PBEsol predicts that Hf2GaC [P63/mmc] has an enthalpy of formation of -0.8 eV per atom.